Computed values

CdPtW (space group P4/nmm), ε_biax = +3% in the (001) plane, all other strains zero
functional: SG4
density of states within about 0.2 eV of the Fermi level: 0.536 states/eV per atom
energy relative to the unstrained cell: 39.30 meV/atom
mean in-plane stress, positive in tension: 11.51 GPa

ZnNiLa2 (space group Amm2)
functional: PET-OMat-S (machine-learned potential)
lowest optical phonon at the zone centre (negative if imaginary): 52.82 cm⁻¹